r2SCAN+rVV10 run on LiNpS4Sb (No. 74) finished: electron density-of-states effective mass = 8.5 mₑ, electron effective density of states (Nc) at 300 K = 6.3e+20 per cm³, ΔE to next CB (same spin) = 0.00 eV, effective mass of a hole (m*h) = 0.61 mₑ, hole DOS mass mdh = 0.62 mₑ, 300 K effective density of valence-band states NV = 1.2e+19 per cm³